Simulation summary

Task: estimate the transition-state theory on r2SCAN+rVV10 result for the reaction O-H* + WF6 → O-WF5* + HF (first ligand exchange) on α-cristobalite SiO2(101) with 2.4 OSiMe3 and 2.4 OH per nm² (1.63 nm² cell) (remark: this method missed its lab check on barriers).
Answer: log10 of the rate of crossing the barrier in s⁻¹ (from the gas at 1 Torr, per free site, 100 °C) -7.4, log10 of the rate of crossing the barrier in s⁻¹ (from the gas at 1 Torr, per free site, 200 °C) -5.8, log10 of the rate of crossing the barrier in s⁻¹ (from the gas at 1 Torr, per free site, 300 °C) -4.7, log10 of the rate of crossing the barrier in s⁻¹ (from the gas at 1 Torr, per free site, 400 °C) -3.9, log10 of the rate constant of crossing the barrier in s⁻¹ (from the adsorbed state, 100 °C) -0.5 and log10 of the rate constant of crossing the barrier in s⁻¹ (from the adsorbed state, 200 °C) 2.0